- Y2Ir2Ga in Immm: PBEsol lowest zone-center optical phonon frequency (negative if imaginary) 85.17 cm^-1